Simulation summary

## Si3≡Si• dangling bond near the HfSiO4/Si(001) interface, bottom interface Si(001)/HfSiO4, no. 2, 0.6 Å on the Si side
HSE06 results
remark: one site in one model; this method failed its lab check
charge transition level above the Si VBM for +1 → 0, at the fixed geometry of the initial charge state: 0.42 eV
relaxation energy after the vertical transition from charge +1 to 0: 0.33 eV
charge transition level above the Si VBM for 0 → +1, at the fixed geometry of the initial charge state: -0.21 eV
relaxation energy after the vertical transition from charge 0 to +1: 0.30 eV
1D configuration coordinate offset ΔQ, charge states +1/0: 2.8 amu^½ Å

## interstitial H near the interface of SiO2 on Si(110), 0.1 Å into the Si from interface 2, bonded to 2 Si at charge +1, bonded to 1 Si at charge -1
HSE06 results
remark: one site in one model; a metastable level; its depth differs with its charge; this method missed its lab check; includes rebonding
charge transition level above the Si VBM for 0 → +1, at the fixed geometry of the initial charge state: -0.12 eV
relaxation energy after the vertical transition from charge 0 to +1: 1.07 eV
1D configuration coordinate offset ΔQ, charge states +1/0: 5.3 amu^½ Å